Simulation summary

When Sc₂SeS₂ (space group C2/m, No. 12) (temperature: 300, bands: hse06, carriers: holes, doping: 19) is calculated with r2SCAN's bands fitted to HSE06's (with spin-orbit coupling), the band-gap energy of the bands employed, from HSE06 with spin-orbit coupling (SOC) is 1.51 eV.
When Rb2SiS3 (space group C2/m) is calculated with r2SCAN's bands fitted to HSE06's (with spin-orbit coupling), the band-gap energy of the bands employed, from HSE06 with spin-orbit coupling (SOC) is 3.92 eV.
When ordered SnTe₀.₂₅S₀.₇₅ (space group Pm, No. 6) is calculated with r2SCAN's bands fitted to HSE06's (with spin-orbit coupling), the band-gap energy of the bands employed, from HSE06 with spin-orbit coupling (SOC) is 0.67 eV.
We ran r2SCAN's bands fitted to HSE06's (with spin-orbit coupling) on Ca₄PBr₅ (space group C2/m, No. 12) and found that its band-gap energy of the bands employed, from HSE06 with spin-orbit coupling (SOC) is 2.94 eV.
When Sc2GeTe4 (space group C2/m) (temperature: 600, bands: hse06, carriers: holes, doping: 19) is calculated with r2SCAN's bands fitted to HSE06's (with spin-orbit coupling), the band-gap energy of the bands employed, from HSE06 with spin-orbit coupling (SOC) is 0.66 eV.
When Mg₂ZnBN₃ (space group P6₃/mmc, No. 194) is calculated with r2SCAN's bands fitted to HSE06's (with spin-orbit coupling), the band-gap energy of the bands employed, from HSE06 with spin-orbit coupling (SOC) is 2.08 eV.
We ran r2SCAN's bands fitted to HSE06's (with spin-orbit coupling) on LaSb₃S₆ (space group P2₁/m, No. 11) and found that its band-gap energy of the bands employed, from HSE06 with spin-orbit coupling (SOC) is 1.52 eV.
When OsSbTe (space group P2₁/c, No. 14) is calculated with r2SCAN's bands fitted to HSE06's (with spin-orbit coupling), the band-gap energy of the bands employed, from HSE06 with spin-orbit coupling (SOC) is 1.37 eV.